Simulation summary

Task: estimate the r2SCAN result for Ir8Pd3Hg3CdGa3Al6 [Pmm2, no. 25].
Answer: ρ 13.45 g/cm^3, decomposition energy (negative if stable) 17 meV atom⁻¹, atomization energy per atom 4.94 eV atom⁻¹ and density of states at the Fermi energy 0.24 per eV per atom

Q: What does r2SCAN give for the Li-Zr-Cu compound LiZrCu4 [F-43m, no. 216]?
A: The ρ is 7.08 g/cm^3, the decomposition energy (negative if stable) is 36 meV atom⁻¹, the atomization energy per atom is 3.91 eV atom⁻¹ and the density of states at the Fermi energy is 0.60 per eV per atom.